Task: estimate the PBEsol result for the In(Nb) defect in Nb₃Te₄ (space group P6₃/m) (on 1 of 18 sublattice sites) (remark: doubtful: this method may have relaxed the cell to another structure than the given one).
Answer: substitution energy 2.20 eV

Task: estimate the AM05 result for the Sn(Sc) defect in ScIn₃S₆ (space group P2₁/m) (on 1 of 4 sublattice sites) (remark: doubtful: it includes the strain energy of another functional's geometry).
Answer: substitution energy 4.23 eV

Q: What does PET-OMat-S (machine-learned potential) give for Ti substituting for Ga in Heusler Co2MnGa (space group Fm-3m) (1 in 8)?
A: The substitution energy is -0.14 eV.

Q: What does HSE06 give for the Ni(Pd) defect in Zr₃PtPd₂Al₃ (space group P31m) (on 1 of 6 sublattice sites)?
A: The substitution energy is 0.88 eV.